DFT results

IrO2 (P42/mnm), Ar trapped at a vacancy of O, Ar next to 3 Ir and 6 O by RPBE on rescaled r²SCAN geometries (remark: not checked against measurements) => binding energy of interstitial Ar to the vacancy (positive if they attract, without zero-point energy) 3.88 eV, binding energy of interstitial Ar to the vacancy (positive if they attract, with zero-point energy from r2SCAN) 3.89 eV
ordered Hf$_{0.5}$Zr$_{0.5}$O$_2$ (Pc, no. 7), Al$_\text{Zr}$–H$_\text{i}$, polar orthorhombic phase, Hf and Zr in alternate (001) planes, charge -1, spin 1/2, about C1 symmetry, nucleus: Hf with 7 O at 2.05 to 2.27 Å, 3.28 Å from the atom with the most spin by r²SCAN on HSE06 geometries (remark: hardly checked against measurements for such a metal; this charge is never the stable one; the isotropic part lacks core polarization) => isotropic ¹⁷⁷Hf hyperfine coupling a -14.9 MHz, axial ¹⁷⁷Hf hyperfine coupling b (A∥ = a + 2b) 3.50 MHz
PtAl$_2$ (Fm$\bar{3}$m, no. 225), S at a vacancy trap on the Al sublattice, S adjacent to 4 Pt and 6 Al by r²SCAN => shortest S-Pt distance 2.56 Å, shortest S-Al distance 3.01 Å, distance of S from the nearest ideal Al site (a vacated one) 0.00 Å
amorphous In-Ga-Zn oxide (In:Ga:Zn = 1:3:6), Ga atom (bonded to 4 O; 3.24 Å from the defect) at an O vacancy (charge +2; the missing O was bonded to 2 Ga and 1 Zn; nearest metals Ga at 2.0 Å, Zn at 2.5 Å, Zn at 3.1 Å, Ga at 3.2 Å and Zn at 3.4 Å) by r²SCAN (remark: not checked against measurements; a learned potential made the glass; includes a lasting rearrangement of the glass; without the cell's charged background, about 0.2 eV higher per unit of positive charge; with the core hole its sign may differ) => initial-state Ga 1s binding-energy shift (relative to its element's mean in the defect-free film) 0.35 eV, initial-state Ga 1s binding-energy shift (relative to the same atom without the defect) 0.28 eV
wurtzite ZnO, point defect Rh$_\text{Zn}$, charge 0, spin 3/2, about C3v symmetry, nucleus: O with 3 Zn at 1.96 Å and 1 Rh at 2.14 Å, 2.14 Å from the atom with the most spin by PBEsol on HSE06 geometries => isotropic ¹⁷O hyperfine coupling a -19.2 MHz, axial ¹⁷O hyperfine coupling b (A∥ = a + 2b) -5.18 MHz, quadrupole coupling eQVzz/h of ¹⁷O -0.56 MHz, net spin on the atom (in its Voronoi cell) 0.158 electrons
unsaturated bond on a Si atom bonded to three other Si atoms, close to the interface of HfO$_2$ on Si(001), 0.6 Å into the Si from interface 1, the upper (001) face of Si against HfO2, total charge 0, reaction: Si-H + HF → Si-F + H2 by RPBE (remark: one path at one site in one model; not checked against measurements) => energy of the initial state relative to the neutral passivated site alone and HF in the gas 0.72 eV, energy of the transition state relative to the neutral passivated site alone and HF in the gas 1.82 eV, energy of the final state relative to the neutral passivated site alone and HF in the gas 0.27 eV, reaction energy from separated reactants to separated products -0.56 eV
surface reaction SiH$_3$Cl* → SiH$_3$* + Cl* over IrSi(011), Si-terminated, axes b < a < c, with a preadsorbed Si density of 7.6 per nm², A = 1.57 nm² by r²SCAN+rVV10//rev-vdW-DF2 (remark: not checked against measurements; the surface itself rearranges) => reaction energy (each species adsorbed separately) -1.17 eV
hydroxylated β-Ga2O3(010), with 5.8 terminal OH and 5.8 bridging OH per nm², reaction O-InEt2* + H2O → O-InEt(OH)* + C2H6 (co-reactant's ligand exchange; following O-H* + InEt3 → O-InEt2* + C2H6; the grafted In is bonded to one O and two OH of the surface), 1.37 nm² cell by RPBE//r²SCAN+rVV10 (remark: r2SCAN+rVV10 missed its lab check on barriers; a higher saddle may lie on the way; a lower path may exist; the saddle covers only a later part of the step) => activation barrier (from the adsorbed state) 0.92 eV, transition-state energy (relative to the separated reactants) 0.71 eV
amorphous Ga-Zn oxide (Ga:Zn = 5:1), O atom (bonded to 3 Ga; 3.92 Å from the defect) at interstitial H (charge -1; as H on metal; nearest metals Ga at 1.6 Å, Ga at 1.6 Å, Ga at 2.9 Å, Ga at 3.0 Å and Ga at 3.3 Å) by r²SCAN (remark: not checked against measurements; a learned potential made the glass; usually not the lowest form at this charge; without the cell's charged background, about 0.2 eV higher per unit of positive charge; with the core hole its sign may differ) => initial-state O 1s binding-energy shift (relative to its element's mean in the defect-free film) -0.07 eV, initial-state O 1s binding-energy shift (relative to the same atom without the defect) 0.01 eV
substitutional hydrogen on an oxygen site, H_O, in amorphous indium hafnium zinc oxide (In:Hf:Zn = 3:1:2) by HSE (remark: a learned potential made the glass; not checked against measurements; leaves out levels buried in the valence band; some of its traps are shallow in r2SCAN, and may ionise in a larger cell) => standard deviation over sites of the filled Kohn-Sham defect level (charge -1) 0.42 eV
transition state for gas-phase ligand exchange between Mo(C$_2$H$_5$)Cl$_3$ and Zn(C$_2$H$_5$)$_2$ to give Mo(C$_2$H$_5$)$_2$Cl$_2$ and Zn(C$_2$H$_5$)Cl, along the triplet reaction path by ωB97X-D3(BJ) => Zn-Cl distance (forming bond) 2.62 Å, Zn-Cl Mayer bond order (forming bond) 0.20
SiBrN(CH$_3$)$_2$ on (131)-oriented C54 TiSi$_2$ with a mixed Si/Ti terminating layer (crystal axes chosen so that a < b < c) by rev-vdW-DF2 (remark: this method missed its lab check; a pose with a barely broken bond is lower; some starts fell apart, so it may be short-lived) => formation energy (against CH4(g), NH3(g), SiH4(g), HBr(g) and H2(g)) -1.11 eV
amorphous In-Zn-O with In:Zn = 2:1, O atom (bonded to 2 In and 2 Zn; 3.28 Å from the defect) at an O vacancy holding one H (charge +1; as H on metal; the missing O was bonded to 1 In and 2 Zn; nearest metals Zn at 1.9 Å, In at 1.9 Å, Zn at 2.4 Å, In at 3.4 Å and In at 3.5 Å) by r²SCAN (remark: not checked against measurements; a learned potential made the glass; without the cell's charged background, about 0.2 eV higher per unit of positive charge; with the core hole its sign may differ) => initial-state O 1s binding-energy shift (relative to its element's mean in the defect-free film) -0.21 eV, initial-state O 1s binding-energy shift (relative to the same atom without the defect) 0.02 eV
InAlP$_2$, P-4m2 phase, with 1.56% of P replaced by Se (3.4 × 10^20 cm^-3), ordered alloy, periodically repeated neutral dopants, lattice constants fixed at the undoped r2SCAN values, no SOC by r²SCAN (remark: not checked against measurements; the sampled k-points may miss some valleys) => Fermi level above the conduction band edge (undoped host with as many electrons in jellium) 0.182 eV
wurtzite AlN co-doped with B (8.33% of cation sites) and La (8.33% of cation sites), σ = 0, Al$_{40}$B$_4$La$_4$N$_{48}$ SQS (one configuration), homogeneous P reversal, wurtzite → h-BN-like → inverted wurtzite by DFT-LDA (remark: not checked against measurements) => switching barrier 263.3 meV per formula unit, energy of the reversed state relative to the start, with the dopants left in place -6.4 meV per formula unit, spontaneous polarization (half the charge switched along c) 129.9 μC/cm²
ZrC (Fm$\bar{3}$m, no. 225), Rh impurity, chemical-potential range limited by precipitation of the pure elements or by vacancies forming spontaneously, without other compounds as competing phases by PBEsol on r²SCAN geometries (remark: not checked against measurements) => equilibrium activation energy of diffusion as an interstitial, from its most stable site (Zr-rich) 4.39 eV, equilibrium activation energy of diffusion as an interstitial, from its most stable site (C-rich) 5.22 eV
α-Al$_2$O$_3$, Mg$_\text{Al}$–Si$_\text{Al}$, charge -1, spin 1/2, about C1 symmetry, nucleus: O with 1 Si at 1.73 Å and 3 Al at 1.89 to 2.09 Å, 1.73 Å from the atom with the most spin by PBEsol on HSE06 geometries (remark: this charge is never the stable one) => isotropic ¹⁷O hyperfine coupling a -97.4 MHz, axial ¹⁷O hyperfine coupling b (A∥ = a + 2b) -6.50 MHz, net spin on the atom (in its Voronoi cell) 0.048 electrons
clean Cu(111) surface, C atom (in C4FeO4; bonded to O and Fe; one of 2 alike) of reacted Fe(CO)5 (split into C4FeO4 (on Cu) and CO (on Cu)), surface coverage 1.14 nm⁻² by r²SCAN ΔSCF on r²SCAN+rVV10 geometries (remark: not checked against measurements; other products may be lower) => core-level C 1s binding-energy shift (relative to C bonded to O and Fe in gaseous Fe(CO)5, a mean over 5 such atoms, after adding the adsorbate-free surface's work function) -3.08 eV, initial-state part of the C 1s shift (relative to C bonded to O and Fe in gaseous Fe(CO)5, a mean over 5 such atoms, after adding the adsorbate-free surface's work function) -0.51 eV, final-state (screening) part of the C 1s shift (relative to C bonded to O and Fe in gaseous Fe(CO)5, a mean over 5 such atoms, after adding the adsorbate-free surface's work function) -2.57 eV
short-circuited Mo(110)/HfO$_2$(001)/Mo(110) capacitor with a polar Pca2_1 film, 8 cation planes thick, bcc Mo strained to fit the film, abrupt single-domain model, polarization counted from cubic fluorite, with 1/2 O removed for each outermost cation at its top interface, at the top electrode by PBEsol with a finer k-mesh on r²SCAN+rVV10 geometries (remark: the same calculation in r2SCAN+rVV10 missed its lab check; includes any change in the interface's bonding) => change in the electron barrier on polarization switching (pointing away from the electrode minus toward it) 0.60 eV
SiH3N(CH3)2 adsorbed on Ni/Si-terminated NiSi(111) precovered with 1.9 acac per nm², 1.54 nm² cell, acac: acetylacetonate by rev-vdW-DF2 (remark: this method missed its lab check on clean surfaces; an adsorbed state may be short-lived; it may split as it lands; the clean surface's cell may differ in width; it binds differently on the clean surface) => change in adsorption energy from the clean surface (positive if weaker) 0.73 eV
bare Ni(111) surface, ordered monolayer of the phosphonic acid C6H7O3P (R-PO(OH)2 → RPO3* + H2, R = phenyl), molecules packed at 4.81 per nm², 2 to a cell by r²SCAN+rVV10 on rev-vdW-DF2 geometries (remark: this kind of calculation missed its lab check; such changes were mostly too negative) => change in work function on coating -1.11 eV
N substituting for O near the a-HfO$_2$/a-InGa$_3$Zn$_2$O$_8$ interface, interface 1, depth 1.1 Å into a-HfO$_2$, 3 hafnium neighbors by r²SCAN (remark: one site in one model; a metastable level in HSE06; the same calculation in HSE06 missed its lab check) => transition level above valence band of amorphous InGa3Zn2O8 (0/-1) 1.28 eV
gas-phase addition Mo((CH3)3CN)2Cl2 + Si2H6 → Mo(SiH3NC(CH3)3)((CH3)3CN)(SiH3)Cl2 by ωB97X-D3(BJ) => Hirshfeld charge on the Mo in the first reactant 0.70 e, Si-Si distance (reacting bond in the second reactant) 2.33 Å, Si-Si Mayer bond order (reacting bond in the second reactant) 0.95, Hirshfeld charge on the Si at the reaction site in the second reactant 0.2 e
α-cristobalite SiO2(101) with 4.9 single silanols per nm², surface O atom (bonded to H and Si, and to Ru of the adsorbate; level with the adsorbate-free surface's top heavy atom) beside the adsorbed product of the step O-Ru(C5H5)* + O3 → O-Ru(C5H5O3)* (earlier: RuCp2 binds at O-H and loses Cp as CpH), coverage 0.61 per nm² by r²SCAN on r²SCAN+rVV10 geometries (remark: the product may have lower forms) => Bader charge of O (ground state) -1.43 e, Bader charge of O (with the core hole, counting its charge) -0.89 e